Simulation summary

Compound	System	Method	Remark	d(Rh–H) [Å]	Length of the shortest rhodium–rhodium bond [Å]	Maximum bond distance r_max(Rh–Rh) [Å]
clean Rh(111)	surface Rh atom (bonded to H and 9 Rh; level with the adsorbate-free surface's top heavy atom; one of 7 alike) beside the adsorbed product of the step SiH3* → SiH2* + H* (earlier: SiH4 dissociates at its bond to H), coverage 1.01 × 10¹⁴ cm⁻²	r²SCAN+rVV10	two H had left the Si atom beforehand, which the equation doesn't show; the product may have lower forms	1.86	2.61	2.73